Formula & Symmetry & Method & Energy of mixing from In2Al5PAs6 and Ga2Al5PAs6 in the P1 structure [meV/atom] & Hole mass (harmonic mean over directions) [m_e] \\
\hline
InGaAl5PAs6 & Cm & PBE & 1.629 & 0.213 \\